Simulation summary

hydroxylated (0001) surface of α-Al2O3 with a bridging OH density of 15.3 nm⁻², C atom (in a molecule with no bond to the surface; bonded to 4 C; C-C 1.53 to 1.54 Å) of intact adsorbed 2,2,6,6-tetramethyl-3,5-heptanedione (enol), surface concentration Γ = 0.73 nm⁻²
functional: PBEsol ΔSCF on r2SCAN+rVV10 geometries
remark: not checked against measurements
core-level C 1s binding-energy shift (relative to C bonded to 4 C in gaseous Hthd, 1.53, 1.53, 1.54 and 1.54 Å from its heavy neighbours): -0.54 eV

bare θ-TaN(0001), ending in Ta, ordered monolayer of the thiol C10H5F17S (R-SH → RS* + ½ H2, R = 1H,1H,2H,2H-perfluorodecyl), 3.36 molecules per nm², 1 per cell
functional: rev-vdW-DF2
number of gauche defects in the chains: 0 per cell
⟨N_bonds⟩ (molecule–surface): 3 per molecule
mean d(S_mol–Ta_surf): 2.55 Å

Ru in the core of the Σ13 (431)[-111] STGB in FCC Cu, replacing Cu, 1.02 solute atoms per nm²
functional: LDA + Landauer transport
remark: the same calculation in r2SCAN missed its lab check on pure metals' clean boundaries; what a magnetic solute adds depends strongly on the functional; the functionals differ on the solute's moment; may not be converged; its magnetic state is unsure
solute-induced increase in specific grain boundary resistance: 0.163 fΩ m²
areal resistance: 0.300 fΩ m²
average electron reflection coefficient: 25.8 %
area-normalised Landauer conductance, G/A: 0.8601 ×10¹⁵ S/m²

restructured clean β-Si3N4(0001) after a surface chlorine uptake of 9.3 atoms nm⁻², periodic surface cell, 1.50 nm² in area
functional: r2SCAN+rVV10
remark: a rebuilt layer, which a real surface needn't reach
change in the vacuum level from the unmodified surface, with potentials aligned deep in the slab: 0.48 eV

a single Si adatom on Ir(110)
functional: transition-state theory on r2SCAN+rVV10 with PBEsol's prefactor
remark: this method missed its lab check on barriers; the program warned about an electronic state; the slab's magnetism may be an artefact
hop frequency per pathway in the easiest direction at 25 °C: 1.1e+07 s⁻¹
hop frequency per pathway in the easiest direction at 100 °C: 1.4e+08 s⁻¹
hop frequency per pathway in the easiest direction at 250 °C: 2.3e+09 s⁻¹
hop frequency per pathway in the easiest direction at 400 °C: 1.1e+10 s⁻¹

Mo(CH3NCH2)(N(CH3)2)3 adsorbed on Mo/Si-terminated tetragonal MoSi2(110)
functional: RPBE//rev-vdW-DF2
remark: the same calculation in rev-vdW-DF2 missed its lab check
formation energy w.r.t. Mo(s) + CH4(g) + NH3(g) + H2(g): 10.51 eV

low-density a-InGaZnO4 model with ρ = 4.75 g·cm⁻³, O atom (neighbours Ga at 1.83 Å (which has 4 O), Zn at 2.03 Å (4 O), In at 2.17 Å (5 O)), quenched, defect-free, sample ID 7, 1 eV broadening applied, energy calibrant: measured ZnO peak
functional: r2SCAN with half a core hole
remark: such values missed their lab check; a learned potential made the glass
rising-edge energy at 0.25 Mb in the O K-edge absorption spectrum: 531.68 eV
O K-edge XAS intensity-weighted average energy (IWAE, 528–548 eV): 538.70 eV
photon energy at the only peak of the oxygen K-edge X-ray absorption spectrum: 535.5 eV

substitutional N on the O site near the interface of Al2O3 on Al0.25Ga0.75N(0001), depth 1.1 Å in a-Al2O3 from interface 2 with the N face (000-1) of Al0.25Ga0.75N, site with 3 Al neighbours
functional: DFT-HSE06
remark: one site in one model; this method missed its lab check
thermodynamic charge transition level ε(+1/0) referenced to the Al0.25Ga0.75N valence band maximum: 0.94 eV
EC − Et (+1/0, Al0.25Ga0.75N): 2.78 eV
defect level (+1/0) above EV of a-Al2O3: 1.88 eV
conduction band minimum of amorphous Al2O3 minus the (+1/0) charge transition level: 3.56 eV
thermodynamic charge transition level ε(0/-1) referenced to the Al0.25Ga0.75N valence band maximum: 2.15 eV
EC − Et (0/-1, Al0.25Ga0.75N): 1.56 eV

plasma-free ALD of Pt metal on Pt(111) by successive pulses of Pt(CH3)2(CO)2, NH3 and H2, doses: 10 Pa for 2 s then 100 Pa for 10 s then 100 Pa for 10 s, with 5 s purges
functional: a mean-field microkinetic model on rev-vdW-DF2 (worse than guessing on published processes)
remark: this model missed its lab check; the model has no sink for the precursor's carbon, so any that stays limits growth; saturation is unsure, as dense layers rebuild the surface; the precursor may go on decomposing, so the real window may end far lower; the film may be impure
low-temperature edge of the ALD window for temperatures scanned from 50 to 400 °C: 200 °C

B1 ZrN, Rh dopant on a Zr site (Rh_Zr)
functional: RPBE
remark: not checked against measurements
Ω_rel: 2.8 Å³
biaxial strain coefficient of the formation energy, (001) plane, tensile strain positive: -66 meV/%
dE_f/dε (uniaxial stress ∥ [100], tensile ε > 0): -27 meV/%

fluorine-modified germanium (100) (starting surface: clean, p(2×2) asymmetric dimers, amount added: 1.6 atoms/nm²), recoil ejection of GeF from the surface, 1.28 nm² cell, 0 K, one simulation of a 5.713 eV kick along the outward normal to the whole GeF unit, which is anchored by 3 Ge-Ge bonds and whose Ge sits 1.68 Å below the top atom
functional: r2SCAN molecular dynamics
outward z-displacement of GeF at time 15.78 fs: 0.53 Å
outward z-displacement of GeF at time 33.19 fs: 1.05 Å
outward z-displacement of GeF at time 52.72 fs: 1.52 Å
outward z-displacement of GeF at time 75.6 fs: 2.01 Å
outward z-displacement of GeF at time 105.02 fs: 2.55 Å
outward z-displacement of GeF at time 134.44 fs: 3.00 Å

C on Si's site near the interface of SiO2 on 4H-SiC(1-100), 5.6 Å into the 4H-SiC from interface 2, at a site bonded to 4 C
functional: DFT-r2SCAN
remark: one site in one model; the same calculation in HSE06 missed its lab check
effective correlation energy U for defect charge q = 0: 3.90 eV

hydroxylated monoclinic ZrO2 (001) facet with 7.5 μ-OH groups per nm², O atom (in Cl2HHfO; bonded to H and Hf, and to Zr of the surface) of the adsorbed product of the step O-HfCl3* + H2O → O-HfCl2(OH)* + HCl (earlier: HfCl4 binds at O-H and loses Cl as HCl), surface concentration Γ = 0.93 nm⁻²
functional: r2SCAN+rVV10
remark: the product may have lower forms
length of the O–H bond: 0.96 Å
length of the O–Hf bond: 2.03 Å
distance from adsorbate O to the bonded surface Zr atom: 2.22 Å
perpendicular height above the outermost heavy atom of the adsorbate-free substrate: 0.8 Å

Ru(0001) with hcp-site O at one-quarter-monolayer coverage in a (2×2) arrangement, band of the C-H stretch of CH3 bonded to Al and Ru (the lower in wavenumber of 2 such; one mode per cell) at the reacting site after the step AlMe3 → AlMe2* + Me*, computational cell 1.0 nm² in area
functional: rev-vdW-DF2
remark: the product may have lower forms
mean length of the bonds involved in the stretch: 1.116 Å

a-InGaZnO (In:Ga:Zn = 2:1:3), O atom (bonded to 1 In, 1 Ga and 1 Zn; 2.93 Å from the defect) at interstitial H (charge -1; as H on metal; nearest metals Zn at 1.6 Å, Zn at 1.7 Å, Ga at 2.5 Å, Zn at 2.5 Å and Ga at 3.0 Å)
functional: LAK on r2SCAN geometries
remark: such values missed their lab check; a learned potential made the glass; usually not the lowest form at this charge
¹⁷O C_Q: -5.77 MHz

the aqueous cleavage of the Ge-O bond of Ge(OGeH3)(OH)2-OGeH3 (a cluster model of GeO2) by HF2⁻, 3 further explicit waters, etchant at 1 mol/L, associative path
functional: ωB97M-V/SMD//B3LYP-D4
remark: this method missed its lab check
reactant-complex free energy at 25 °C, referenced to the free reactants: 21.6 kJ mol⁻¹
Gibbs free energy of the first transition state (Ge-F bond formation) relative to the separated reactants at 25 °C: 29.9 kJ mol⁻¹
Gibbs free energy of the first intermediate (adduct) relative to the separated reactants at 25 °C: 9.2 kJ mol⁻¹
free energy of the hydrogen-transfer transition state TS2 with respect to the isolated reactants at 25 °C: 26.6 kJ mol⁻¹
relative Gibbs energy of the adduct INT2 (25 °C, separated reactants as zero): 13.2 kJ mol⁻¹
ΔG(TS3, Ge–O cleavage) vs. separated reactants at 25 °C: 29.8 kJ mol⁻¹

gas-phase reaction Ti(NEtMe)(OMe)3 → Ti(OMe)3 + NEtMe
functional: a collision-limit estimate on CCSD(T)//PBE0-D3(BJ)
remark: not checked against measurements
upper-bound log10 k(p→∞) at 200 °C, with k in s⁻¹: -13.1
upper-bound log10 k(p→∞) at 300 °C, with k in s⁻¹: -7.3
upper-bound log10 k(p→∞) at 400 °C, with k in s⁻¹: -3.2

ordered Hf0.5Zr0.5O2 (Pc), Ta–Sr complex (Ta_Hf–Sr_Hf), polar orthorhombic phase, Hf and Zr in alternate (001) planes, charge 0, spin 1/2, about C1 symmetry, nucleus: Ta with 7 O at 1.85 to 2.28 Å, part of the defect, 3.74 Å from the atom with the most spin
functional: PBEsol on HSE06 geometries
remark: this charge is never the stable one
Voronoi spin population of the atom: 0.000 electrons

Ni3Al (Pm-3m), randomly distributed Al_Ni substitutional defects, defect concentration 2.9 per 100 sites overall, 4% on the Ni sublattice, FM starting configuration, frozen lattice, orientationally averaged, 1/ρ = 1/ρ_↑ + 1/ρ_↓
functional: PBEsol + Kubo-Greenwood
remark: the extrapolation to zero broadening is over 20% unsure; spin mixing could raise it; spin-orbit coupling, which is left out, would probably raise it; any ferromagnetism of this host is weak, and may not be real
electrical resistivity in the T → 0 limit: 23.6 micro-ohm cm
residual resistivity per unit defect concentration: 8.2 μΩ cm per % of sites

unmodified RuAl (110) surface, ordered monolayer of the phosphonic acid C12H11O3P (R-PO(OH)2 → RPO3H* + ½ H2, R = biphenyl-4-yl)
functional: optB88-vdW on rev-vdW-DF2 geometries
remark: not checked against measurements; r2SCAN+rVV10's magnetism here may be an artefact; a small difference, which magnifies errors
incremental reaction energy per added molecule (3.19 → 3.99 nm⁻², negative if exothermic): -2.6 eV

intermediate, W-N cleavage in WO2(OH)-NHWO2OH by HF (aq), oxidized W-nitride surface cluster model, 3 further explicit waters, etchant at 1 mol/L, a path on which the metal first binds the new group; at this point: with the bond whole and a new group other than water on the metal
functional: B3LYP-D4/C-PCM
W–N_LG distance (LG: leaving group): 2.410 Å
internuclear separation R(W–F) of the new bond: 2.463 Å
∠(new bond, bond to LG): 88 degrees

m-HfO2, Cu–Sr complex (Cu_i–Sr_Hf), charge +2, spin 1/2, about C1 symmetry, nucleus: Hf with 7 O at 2.03 to 2.26 Å, 3.12 Å from the atom with the most spin
functional: DD-PBE0 on HSE06 geometries
Voronoi spin population of the atom: -0.004 electrons

NH2 adsorbed on H-terminated diamond(111) (one H per surface C), coverage 1.14 per nm², reacted: NH3 (with H from the surface, unbound)
functional: RPBE-D3//r2SCAN+rVV10
remark: not checked against measurements; other products may be lower
reactive adsorption energy E_ads vs. gas-phase adsorbate (more negative = stronger binding): -0.63 eV

zincblende SiC, vacancy–P complex (v_Si–P_Si), 3C polytype, charge 0, spin 3/2, about Cs symmetry, nucleus: C with 3 Si at 1.84 Å, with the most spin
functional: r2SCAN on HSE06 geometries
Voronoi spin population of the atom: 0.680 electrons